DFT results

CuAsN2 (I-42d), lattice fixed to that of CuPN2 | PBEsol | calculated lowest direct bandgap: 0.686 eV
titanium dichloride (Fmm2), biaxially strained by -0.5% in the (010) plane | r2SCAN+D3(BJ) | total energy per atom referenced to zero strain: 0.546 meV/atom | mean in-plane stress σ∥ (positive = tensile): -0.921 GPa
Al4Ni2CoTa (P4/mmm) | r2SCAN | calculated bandgap energy: 0.00 eV
AlCu2Ti (Fm-3m), lattice fixed to that of TiIr2Al | GAM | DOS within ~0.2 eV of EF: 0.468 states/eV per atom | mean Fermi velocity ⟨vF⟩: 4.510 10⁵ m/s
Ag2CuAl (P4/mmm) | r2SCAN | E_f: -0.01 eV per atom
SnMg3SeTe3 (R3m) | r2SCAN | electron effective mass m*: 0.24 m_0
RuAu4Cu3 (Pmmm) | HSE06 | mean atomic volume: 15.0 Å^3/atom
Cd3Hg2Se4Te (Imm2) | MACE-MPA-0 (machine-learned potential) | mean atomic volume: 31.8 Å^3/atom
Rh7Ti (Fm-3m), (110) in-plane biaxial strain of +2%, no out-of-plane cell relaxation | r2SCAN | mean in-plane stress σ∥ (positive = tensile): 11.59 GPa
ScNbCo4 (F-43m) | AM05 (remark: doubtful: it includes the strain energy of another functional's geometry) | E_f: -0.23 eV per atom
Al7Sb5As2 (R3m), biaxially strained by +2% in the (0001) plane | WC | calculated bandgap energy: 0.43 eV
MoW5 (C2/m), (100) in-plane biaxial strain of +3.6%, no out-of-plane cell relaxation | PBEsol | DOS within ~0.2 eV of EF: 0.508 states/eV per atom | total energy per atom referenced to zero strain: 84.19 meV/atom | mean in-plane stress σ∥ (positive = tensile): 22.47 GPa